Within DFT-PBEsol, the (3 2 0) surface plane of NiAl (nickel monoaluminide) [Pm-3m] (unreconstructed vicinal with (110) terraces, next-to-lowest-energy edge termination in PBEsol with chemical potentials halfway between their limits, least coordinated site 8-coordinate Ni, 0.5 Al missing per repeat compared with bulk and terraces) (remark: not checked against measurements) is found to have a surface energy (chemical potentials midway between the pure elements' limits) of 2.3 J/m2.
Within r2SCAN-D4//ωB97X-D3(BJ), the product adduct in the gas-phase ligand-exchange reaction of ZrF4 with Al(C2H5)3 to give Zr(C2H5)F3 and Al(C2H5)2F (S = 0) (remark: not checked against measurements) is found to have an enthalpy at 298 K relative to the separated reactants of -137.3 kJ/mol.
MoF3 adsorbed on Mo(111) was studied in RPBE//rev-vdW-DF2 (remark: the same calculation in rev-vdW-DF2 missed its lab check), where its adsorption energy (negative if bound) equals -4.93 eV and its formation energy (against Mo(s), HF(g) and H2(g)) equals -3.98 eV.
a free-standing (001) film of 6 cation layers cut from antipolar orthorhombic (Pbca) HfO2 (indexed on a 10.0 × 5.2 × 5.0 Å cell, at +3% biaxial strain, bare) was studied in r2SCAN on r2SCAN+rVV10 geometries (remark: not checked against measurements), where its surface energy (mean of both faces, relative to the equally strained crystal) equals 1.8 J/m2, its energy relative to the bulk monoclinic (P21/c) phase without strain equals 646.1 meV per cation, its energy of the equally strained crystal that it was cut from relative to the bulk monoclinic (P21/c) phase without strain equals 123.6 meV per cation and its magnitude of the difference between its faces' vacuum levels equals 0.00 eV.
Within HSE06-D3(BJ)//r2SCAN+rVV10, the reaction Zn* + 2 F* + Hhfac(g) → ZnF(hfac)(g) + HF(g) at the added Zn atom (originally bonded to 5 F) on ZnF2(110) with an extra ZnF2 formula unit (cell area 1.65 nm²) (remark: r2SCAN+rVV10 missed its lab check on which materials etch) is found to have an overall reaction energy per atom removed of 1.63 eV.
the reaction Ir(MeCp)(cod)* → Ir(cod)* + (MeCp)* on Ir(111) precovered with 0.6 (MeCp) per nm² (1.61 nm² cell, cod: 1,5-cyclooctadiene) was studied in rev-vdW-DF2 (remark: the saddle is mainly another motion than the bond's breaking), where its Ir-C distance in the transition state (breaking bond) equals 2.27 Å, its magnitude of the transition state's imaginary frequency (rigid slab) equals 60 cm-1, its net Bader charge on the adsorbate in the transition state equals 0.32 e and its zero-point correction to the forward barrier equals -0.13 eV.
Shear displacement of 1/2[1-10] across the (111) slip plane in AlSb (aluminum antimonide) [F-43m] (shuffle plane, 2% in-plane biaxial tension) was studied in LDA on r2SCAN geometries (remark: not checked against measurements), where its unstable stacking fault energy (relaxed only along the normal) equals 899 mJ/m².
Within RPBE on r2SCAN geometries, Mo diffusion via vacancies in intermetallic RuTi [Pm-3m] (on the Ti sublattice, in a pair with one Ti vacancy) (remark: not checked against measurements) is found to have a solute-vacancy binding energy (positive if they attract) of 0.22 eV.
Within DD-PBE0 on HSE06 geometries, a complex of a F substitutional on O and a vacant Ge site in argutite (germania) (charge -2, spin 1/2, about Cs symmetry, nucleus: Ge with 6 O at 1.86 to 1.91 Å, 1.91 Å from the atom with the most spin) (remark: the isotropic part lacks core polarization) is found to have an isotropic ⁷³Ge hyperfine coupling a of 11.0 MHz and an axial ⁷³Ge hyperfine coupling b (A∥ = a + 2b) of 0.27 MHz.
One HF molecule in amorphous hydrogenated carbon (a-C:H) containing 36 at.% hydrogen (C96H54 model) (bottleneck of a single cell, C21 ring, center 1.37 Å from nearest unperturbed host atom, min. contact H–H 1.56 Å) was studied in PBE0-D3(BJ) on r2SCAN+rVV10 geometries (remark: not checked against measurements; the glass is a bond-switching model), where its barrier to permeation (highest point of the easiest path through the glass, relative to the free gas) equals 0.59 eV and its barrier to diffusion (highest point of the easiest path through the glass, relative to the lowest site) equals 1.12 eV.
A surface Ru atom (bonded to 2 H, 6 Al and 4 Ru; 0.1 Å above the adsorbate-free surface's top heavy atom) beside intact adsorbed H2 on bare (110) face of RuAl (1.00 nm⁻² coverage) was studied in r2SCAN+rVV10 (remark: partly dissociated, with a bond stretched by over 18%), where its bond length Ru-H equals 1.69 Å, its shortest bond length Ru-Al equals 2.57 Å, its longest bond length Ru-Al equals 2.68 Å, its shortest bond length Ru-Ru equals 3.00 Å and its longest bond length Ru-Ru equals 3.05 Å.
Within optB88-vdW//rev-vdW-DF2, the reaction C5H6* → C5H5* + H* on the Ru(0001) surface (remark: the same calculation in rev-vdW-DF2 missed its lab check) is found to have an activation barrier from the adsorbed reactant of 0.34 eV and an energy of the transition state relative to the gas-phase reactant of -1.87 eV.